DFT results

bare TiN(100) versus amorphous Al2O3 with 7.2 OH per nm², initial uptake of bis(tert-butylimido)bis(dimethylamido)molybdenum with no inhibitor, precursor at 10 Pa
functional: transition-state theory on rev-vdW-DF2//r2SCAN+rVV10 (no better than guessing on published processes)
remark: this method missed its lab check on sticking probabilities; first steps on ideal surfaces, not a film's selectivity; one patch of a glass that a learned potential made; the slab has a lower form; this approach missed its lab check on selectivity; uptake on TiN(100) may be too high
log10 of the uptake rate on TiN(100) over that on Al2O3 (150 °C): 0.2